First-principles data

scheelite-type TaYO₄, tantalum antisite on the yttrium site | DD-RSH-CAM (remark: further charges may be stable) | (2+/+) CTL above the VBM 4.53 eV | (2+/+) CTL below the CBM 2.83 eV | (+/0) CTL above the VBM 5.89 eV | donor ionization energy (+/0) 1.47 eV
Mg₂SeO₃F₂ in Pnma, sulfur at the fluorine position | HSE06 hybrid DFT | (3+/2+) CTL above the VBM 0.86 eV | (3+/2+) CTL below the CBM 5.95 eV | (2+/+) CTL above the VBM 1.33 eV | (2+/+) CTL below the CBM 5.48 eV | (+/0) CTL above the VBM 2.27 eV | donor ionization energy (+/0) 4.54 eV
Ga2GeSe in I-42d, Se vacancy | r2SCAN with HSE06 band edges (remark: further charges may be stable) | (2+/0) CTL above the VBM 0.41 eV | (2+/0) CTL below the CBM 0.79 eV | (0/2-) CTL above the VBM 0.97 eV | (0/2-) CTL below the CBM 0.23 eV
cristobalite-type BAsO₄, arsenic self-interstitial | r2SCAN with HSE06 band edges | acceptor ionization energy (0/-) 4.54 eV | (0/-) CTL below the CBM 2.32 eV
CdCuAgGeSe₄ in I-4, neodymium at the cadmium position | r2SCAN+rVV10 with HSE06 band edges (remark: 4f levels left out) | (+/0) CTL above the VBM 0.81 eV | donor ionization energy (+/0) 0.01 eV
CdMg₃Te₄ in P-43m, hydrogen interstitial defect | r2SCAN+rVV10 with HSE06 band edges | (+/-) CTL above the VBM 1.29 eV | (+/-) CTL below the CBM 1.46 eV
monoclinic ZrO₂ in P2₁/c, complex formed by strontium at the zirconium position and tantalum at the zirconium position | r2SCAN meta-GGA | (-/2-) CTL above the VBM 4.18 eV
HgZnS2 in Pmn21, Li on Zn's site | DD-RSH-CAM (remark: further charges may be stable) | (2+/-) CTL above the VBM 0.09 eV | (2+/-) CTL below the CBM 1.80 eV
SnPbTe₂ in R3m, vacant lead site | HSE06 hybrid DFT | acceptor ionization energy (0/-) 0.00 eV | (0/-) CTL below the CBM 0.53 eV | (-/2-) CTL above the VBM 0.02 eV | (-/2-) CTL below the CBM 0.50 eV
Cu₄Na₂S₃ in C2/m, vacant sodium site, Wyckoff site 4i, x = 0.31, y = 0, z = 0.16 | HSE06 hybrid DFT | acceptor ionization energy (0/-) 0.03 eV | (0/-) CTL below the CBM 0.74 eV
Na5Pr4Si4O16F in I-4, Na vacancy, site 2a at 0 0 0 | r2SCAN with HSE06 band edges (remark: further charges may be stable; 4f levels left out) | acceptor ionization energy (0/-) 1.29 eV | (0/-) CTL below the CBM 4.95 eV
IrRhTi₂As₂ in Pm, vacant arsenic site, Wyckoff position 1b at (0.12, 0.5, 0.88) | DD-RSH-CAM (remark: further charges may be stable) | (+/0) CTL above the VBM 0.53 eV | donor ionization energy (+/0) 1.04 eV | acceptor ionization energy (0/-) 0.72 eV | (0/-) CTL below the CBM 0.84 eV | (-/2-) CTL above the VBM 0.77 eV | (-/2-) CTL below the CBM 0.79 eV